Cu (Fm-3m), in compression along [110], other stresses relaxed | DFT-r2SCAN (remark: past the first instability in r2SCAN) | true compressive stress at 8% compression: 23.8 GPa | true compressive stress at 10% compression: 34.2 GPa | true compressive stress at 12% compression: 47.2 GPa | true compressive stress at 14% compression: 63.2 GPa | true compressive stress at 16% compression: 82.8 GPa | true compressive stress at 18% compression: 106.4 GPa
hafnium(IV) oxide (P2_1/c, No. 14), baddeleyite cell with a < b < c and monoclinic angle 100°, compressed in the [001] direction, free to deform laterally and in shear | DFT-PBEsol (remark: the structure may change to another form before the highest stress) | true compressive stress at 16% compression: 25.3 GPa | true compressive stress at 18% compression: 35.4 GPa
wolfram (Im-3m, No. 229), under [111] uniaxial compressive stress | RPBE (remark: past the first instability in r2SCAN) | true compressive stress at 30% compression: 504.7 GPa
nickel monosilicide (Pnma, No. 62), MnP-type, b < a < c, uniaxial compression along [100], all other stress components relaxed | DFT-PBEsol (remark: not well converged with the k-mesh, so an early peak may not be real) | true compressive stress at 0.8% compression: 1.43 GPa | true compressive stress at 2% compression: 3.49 GPa | true compressive stress at 4% compression: 7.30 GPa | true compressive stress at 6% compression: 12.8 GPa | true compressive stress at 8% compression: 18.6 GPa | true compressive stress at 10% compression: 24.0 GPa
Si (Fd-3m), in compression along [110], other stresses relaxed | RPBE | true compressive stress at 12% compression: 20.1 GPa | true compressive stress at 14% compression: 21.5 GPa | true compressive stress at 15% compression: 21.1 GPa | true compressive stress at 16% compression: 20.3 GPa
GaAs (F-43m), in compression along [110], other stresses relaxed | DFT-r2SCAN | true compressive stress at 12% compression: 19.9 GPa | true compressive stress at 14% compression: 23.9 GPa
indium monophosphide (F-43m, No. 216), under [111] uniaxial compressive stress | DFT-PBEsol | true compressive stress at 22% compression: 15.2 GPa | true compressive stress at 23% compression: 15.2 GPa | true compressive stress at 24% compression: 13.8 GPa
ruthenium monoaluminide (Pm-3m, No. 221), under [100] uniaxial compressive stress | DFT-PBEsol (remark: past the first instability in r2SCAN) | true compressive stress at 18% compression: 78.4 GPa | true compressive stress at 19% compression: 79.2 GPa | true compressive stress at 20% compression: 80.3 GPa | true compressive stress at 22% compression: 89.7 GPa | true compressive stress at 24% compression: 103.8 GPa | true compressive stress at 26% compression: 123.1 GPa